## bare cubic TaN(100), distorted, MoO2Cl2 adsorbed on a full inhibitor layer of (dimethylamino)trimethylsilane (bound by SiMe3(NMe2) → SiC5H14N* + ½ H2; 1.9 per nm²), 1.54 nm² cell
r2SCAN+rVV10 results
remark: not checked against measurements; its electronic state is in doubt; the ideal slab's distortion is peculiar to this cell
molecular E_ads, negative for exothermic adsorption: -5.90 eV

## H-covered Ru(0001) (1 ML, fcc sites), tricarbonyl(trimethylenemethane)ruthenium adsorbed, supercell area of 1.01 nm²
RPBE//r2SCAN+rVV10 results
remark: not checked against measurements
molecular E_ads, negative for exothermic adsorption: 0.29 eV

## β-Si3N4(0001) with 6.0 OH and 6.0 NH per nm², carrying the product of O-H* + Ru(PhEt)(Et-chd) → O-Ru(PhEt)(Et-chd·H)*, H2 adsorbed, 1.50 nm² cell
r2SCAN+rVV10 results
remark: not checked against measurements; the slab has a lower form
molecular E_ads, negative for exothermic adsorption: -0.08 eV

## amorphous SiO2 with 4.1 OH per nm², carrying the product of O-H* + Ru(acac)2(CO)2 → O-Ru(acac)(CO)2* + Hacac, H2 adsorbed, supercell area of 1.45 nm²
r2SCAN+rVV10 results
remark: not checked against measurements; one patch of a glass that a learned potential made; the precursor's own reaction is doubtful; the slab has a lower form
molecular E_ads, negative for exothermic adsorption: -0.79 eV

## wurtzite ZnO(0001) surface hydroxylated with 5.6 OH/nm² at bridging sites, MoCl5 adsorbed on a full inhibitor layer of aniline (bound by aniline + OH* → C6H6N* + H2O; 4.9 per nm²), supercell area of 1.44 nm²
HSE06-D3(BJ)//r2SCAN+rVV10 results
remark: not checked against measurements; the adsorbed precursor is ionized, so this holds only at about one per cell; the polar slab has an unscreened field
molecular E_ads, negative for exothermic adsorption: -0.97 eV

## bare TiN(100), (1,3-cyclohexadiene)(p-cymene)ruthenium adsorbed, 1.16 nm² cell
optB88-vdW//r2SCAN+rVV10 results
remark: not checked against measurements; crowded by its periodic images; the adsorbed molecule has a nearly broken bond
molecular E_ads, negative for exothermic adsorption: -1.50 eV

## wurtzite CoO(0001) with 5.7 bridging OH per nm² (a model of cobalt's native oxide), HfCl4 adsorbed on a full inhibitor layer of acetylacetone (enol) (bound by Hacac + OH* → C5H7O2* + H2O; 2.8 per nm²), less one molecule per cell,, 1.40 nm² cell
HSE06-D3(BJ)//r2SCAN+rVV10 results
remark: not checked against measurements; includes a rearrangement of the surface
molecular E_ads, negative for exothermic adsorption: -3.73 eV

## amorphous Al2O3 with 7.2 OH per nm², diethylzinc adsorbed on a full inhibitor layer of aniline (bound by aniline + OH* → C6H6N* + H2O; 4.5 per nm²), less one molecule per cell,, 1.11 nm² cell
HSE06-D3(BJ)//r2SCAN+rVV10 results
remark: not checked against measurements; crowded by its periodic images; one patch of a glass that a learned potential made; the slab has a lower form
molecular E_ads, negative for exothermic adsorption: -0.63 eV